First-principles data

When TlBr (Pm-3m) is measured, the longitudinal speed of sound is 2.13 km/s (298 K), the transverse speed of sound is 1.096 km/s (CsCl type, single crystal, 298 K, Hill average of single-crystal constants, ultrasonic pulse) and the Debye temperature is 115 K (from elastic constants). When CsCl-type TlBr (Pm-3m) is calculated with rVV10, the longitudinal elastic wave velocity is 2.37 km/s, the transverse sound speed cT is 1.20 km/s and the Debye temperature is 126 K.

In the lab, Co (P63/mmc) shows a longitudinal speed of sound of 5.73 km/s (hcp, 293 K), a transverse speed of sound of 3000 m/s, or 3 km/s and a Debye temperature of 386 K (hcp, 298 K, calorimetric). When hcp cobalt is calculated with optB88-vdW, the longitudinal elastic wave velocity is 6.30 km/s, the transverse sound speed cT is 3.40 km/s and the Debye temperature is 510 K.

Measurements on HgPt (tetragonally distorted cubic, P4/mmm) find a Debye temperature of 206 K (from recoil-free fraction, two-phase HgPt + Hg2Pt sample, 199Hg Mössbauer spectroscopy). We ran rev-vdW-DF2 on L10 HgPt and found that its longitudinal elastic wave velocity is 3.33 km/s, its transverse sound speed cT is 1.39 km/s and its Debye temperature is 178 K.

As measured, In2Au (Fm-3m) has a Debye temperature of 187 K (CaF2 type, calorimetric, extrapolated to 0 K). We ran r²SCAN on In2Au (Fm-3m) and found that its longitudinal elastic wave velocity is 3.11 km/s, its transverse sound speed cT is 1.48 km/s and its Debye temperature is 172 K.